First-principles data

Crystal, Space group, Case, Method, Remark, Result
BaYCuTe3(130) slab, Cmcm, -, the study of adsorption in HSE06+D4 (starting from r2SCAN's structures), -, energy of adsorption of hydrogen from D4-corrected HSE06 1.20 eV
YHfN2(10-14) slab, R-3m, -, the study of adsorption in HSE06+D4 (starting from r2SCAN's structures), -, energy of adsorption of hydrogen from D4-corrected HSE06 -0.32 eV
Ca2Pt6B(111) slab, Fm-3m, -, the study of adsorption in HSE06+D4 (starting from r2SCAN's structures), -, energy of adsorption of hydrogen from D4-corrected HSE06 -1.15 eV; energy of adsorption of CO from the D4-corrected HSE06 hybrid functional -2.39 eV; HSE06+D4 adsorption energy difference ΔE_H* − ΔE_CO* 1.25 eV
Ta2BeSi, P21/m, (012) surface, the study of adsorption in HSE06+D4 (starting from r2SCAN's structures), -, energy of adsorption of hydrogen from D4-corrected HSE06 -1.35 eV
Rh2NbGa(112) slab, I4/mmm, -, the study of adsorption in HSE06+D4 (starting from r2SCAN's structures), -, energy of adsorption of hydrogen from D4-corrected HSE06 -0.77 eV; energy of adsorption of sulfur from D4-corrected HSE06 -2.32 eV; hydrogen adsorption energy minus sulfur adsorption energy using HSE06 with the D4 dispersion correction 1.55 eV
Hf5Te4(110) slab, I4/m, -, the study of adsorption in HSE06+D4 (starting from r2SCAN's structures), -, energy of adsorption of hydrogen from D4-corrected HSE06 -0.48 eV
B2 PdCu, Pm-3m, (110) surface, the study of adsorption in HSE06+D4 (starting from r2SCAN's structures), -, energy of adsorption of hydrogen from D4-corrected HSE06 -0.75 eV; energy of adsorption of CO from the D4-corrected HSE06 hybrid functional -1.91 eV; HSE06+D4 adsorption energy difference ΔE_H* − ΔE_CO* 1.15 eV
Ba4IrO6(11-20) slab, R-3c, -, the study of adsorption in HSE06+D4 (starting from r2SCAN's structures), -, energy of adsorption of hydrogen from D4-corrected HSE06 -1.16 eV
Zr4Zn2S(31-1) slab, C2/m, -, the study of adsorption in HSE06+D4 (starting from r2SCAN's structures), -, energy of adsorption of hydrogen from D4-corrected HSE06 -1.35 eV; energy of adsorption of nitrogen from D4-corrected HSE06 -3.27 eV; hydrogen adsorption energy minus nitrogen adsorption energy using HSE06 with the D4 dispersion correction 1.92 eV
C40 TaSi2, P6222, (0001) surface, the study of adsorption in HSE06+D4 (starting from r2SCAN's structures), -, energy of adsorption of hydrogen from D4-corrected HSE06 -0.503 eV
InTi3N2(10-10) slab, P63/mmc, -, the study of adsorption in HSE06+D4 (starting from r2SCAN's structures), -, energy of adsorption of hydrogen from D4-corrected HSE06 -0.64 eV; energy of adsorption of OH from the D4-corrected HSE06 hybrid functional -1.64 eV; HSE06+D4 adsorption energy difference ΔE_H* − ΔE_OH* 1.00 eV
Tb2Pd2In(201) slab, P4/mbm, -, the study of adsorption in HSE06+D4 (starting from r2SCAN's structures), -, energy of adsorption of hydrogen from D4-corrected HSE06 -0.62 eV; energy of adsorption of sulfur from D4-corrected HSE06 -2.62 eV; hydrogen adsorption energy minus sulfur adsorption energy using HSE06 with the D4 dispersion correction 2.00 eV
LiLa2FeO6(0001) slab, R-3, -, the study of adsorption in HSE06+D4 (starting from r2SCAN's structures), -, energy of adsorption of hydrogen from D4-corrected HSE06 -1.98 eV
hexagonal cadmium sulfide(11-20) slab, -, -, the study of adsorption in HSE06+D4 (starting from r2SCAN+rVV10's structures), at this coverage, energy of adsorption of hydrogen from D4-corrected HSE06 1.45 eV
LiTi2Ir3(11-20) slab, P-3m1, -, the study of adsorption in HSE06+D4 (starting from r2SCAN's structures), -, energy of adsorption of hydrogen from D4-corrected HSE06 -1.328 eV
PbZrO3, Amm2, (100) surface, the study of adsorption in HSE06+D4 (starting from r2SCAN's structures), -, energy of adsorption of hydrogen from D4-corrected HSE06 -0.008 eV